{"compound": "orthorhombic Bi₂SeS₂", "space_group": "Pnma", "method": "G₀W₀@r2SCAN (with r2SCAN's spin-orbit coupling added)", "minimum vertical band gap from one-shot GW with spin-orbit coupling [eV]": 1.25, "smallest vertical gap minus band gap by single-shot GW including spin-orbit effects [eV]": 0.00}
{"compound": "RbNbSe2", "space_group": "P63/mmc", "method": "G₀W₀@r2SCAN (with r2SCAN's spin-orbit coupling added)", "minimum vertical band gap from one-shot GW with spin-orbit coupling [eV]": 1.26, "smallest vertical gap minus band gap by single-shot GW including spin-orbit effects [eV]": 0.23}
{"compound": "orthorhombic PbO (lead monoxide)", "space_group": "Pcca", "method": "G₀W₀@r2SCAN (with r2SCAN's spin-orbit coupling added)", "minimum vertical band gap from one-shot GW with spin-orbit coupling [eV]": 2.88, "smallest vertical gap minus band gap by single-shot GW including spin-orbit effects [eV]": 0.26}
{"compound": "Li4O(OH)2", "space_group": "I4/mmm", "method": "G₀W₀@r2SCAN", "minimum vertical band gap from one-shot GW with spin-orbit coupling [eV]": 7.48, "smallest vertical gap minus band gap by single-shot GW including spin-orbit effects [eV]": 0.00}
{"compound": "triclinic InSe₃", "space_group": "P1", "method": "G₀W₀@r2SCAN (with r2SCAN's spin-orbit coupling added)", "minimum vertical band gap from one-shot GW with spin-orbit coupling [eV]": 1.68, "smallest vertical gap minus band gap by single-shot GW including spin-orbit effects [eV]": 0.08}
{"compound": "trigonal TaSnHf₂InRb₄O₁₂", "space_group": "P3m1", "method": "G₀W₀@r2SCAN (with r2SCAN's spin-orbit coupling added)", "minimum vertical band gap from one-shot GW with spin-orbit coupling [eV]": 5.36, "smallest vertical gap minus band gap by single-shot GW including spin-orbit effects [eV]": 0.00}
{"compound": "tetragonal SnGa₂ZnAs₄", "space_group": "I4̄2m", "method": "G₀W₀@r2SCAN (with r2SCAN's spin-orbit coupling added)", "minimum vertical band gap from one-shot GW with spin-orbit coupling [eV]": 0.95, "smallest vertical gap minus band gap by single-shot GW including spin-orbit effects [eV]": 0.00}
{"compound": "Sr3Ga3Ge2SbO14", "space_group": "P321", "method": "G₀W₀@r2SCAN (with r2SCAN's spin-orbit coupling added)", "minimum vertical band gap from one-shot GW with spin-orbit coupling [eV]": 5.97, "smallest vertical gap minus band gap by single-shot GW including spin-orbit effects [eV]": 0.08}